First-principles data

- NbC (Fm-3m), one extra Pd atom, in a C site, the original C pushed off it: r²SCAN partial charge on palladium from Bader analysis -0.85 e, atomic magnetic moment of palladium 0 Bohr magnetons, relaxation volume 19.8 Å^3, shortest Pd-C interatomic distance 2.13 Å, shortest Pd-Nb interatomic distance 2.47 Å
- monoclinic As2Te3, point defect Ni_i: DD-RSH-CAM shortest Ni–As separation, defect charge +2 2.57 Å, shortest Ni–As separation, defect charge +1 2.40 Å, shortest Ni–As separation, defect charge 0 2.47 Å